a free-standing (001) film of 6 cation layers cut from tetragonal (P42/nmc) Hf0.5Zr0.5O2, indexed on a 3.6 × 3.6 × 5.2 Å cell, Hf and Zr in alternate planes, with 1 NH3 taken up on each face per 26 Å² cell by one-shot HSE06 on r²SCAN+rVV10 orbitals and geometries (remark: not checked against measurements) → parent bulk phase energy with the monoclinic (P21/c) bulk set to zero 125.5 meV per cation